Formula & System & Method & Remark & Result \\
\hline
C in place of one Ti atom 2.2 Å below the TiN(100) surface & C relaxes off the site & RPBE on rescaled rev-vdW-DF2 geometries & the same calculation in rev-vdW-DF2 missed its lab check on pure metals; metastable, as a structure with a displaced host atom lies over 1 eV lower & substitution energy (C taken from gaseous CH4 minus 2 H2, Ti returned to solid Ti) 8.14 eV \\
single H-for-Si substitution 3.0 Å under the mixed Co–Si termination of CoSi(100) & H sits at the side of the vacancy, whose formation is included & RPBE on rescaled rev-vdW-DF2 geometries & the same calculation in rev-vdW-DF2 missed its lab check on pure metals; the clean slab may be magnetic & substitution energy (H taken from gaseous ½ H2, Si returned to solid Si) 2.10 eV \\
Ge_W defect 4.6 Å below the W(100) surface & - & RPBE on rescaled rev-vdW-DF2 geometries & the same calculation in rev-vdW-DF2 missed its lab check on pure metals & substitution energy (Ge taken from solid Ge, W returned to solid W) 1.55 eV \\
Cl substituting for one Mo atom at a depth of 4.6 Å in Si-terminated hexagonal MoSi2(10-11) & Cl relaxes off the site & RPBE on rescaled rev-vdW-DF2 geometries & the same calculation in rev-vdW-DF2 missed its lab check on pure metals; a host atom moved far off its site & substitution energy (Cl taken from gaseous HCl minus ½ H2, Mo returned to solid Mo) 5.97 eV \\